Computed values

formula  case  functional  remark  equilibrium charge state for E<sub>F</sub> = E<sub>VBM</sub> of a-Si<sub>3</sub>N<sub>4</sub> [e]  charge state of lowest formation energy at the conduction band minimum of amorphous Si<sub>3</sub>N<sub>4</sub> [e]
N dangling bond (back-bonded to two Si) near the SiO<sub>2</sub>/Si<sub>3</sub>N<sub>4</sub> interface  3.7 Å from interface 2 on the amorphous Si<sub>3</sub>N<sub>4</sub> side  r²SCAN  one site in one model; shallow levels aren't counted  0.00  -1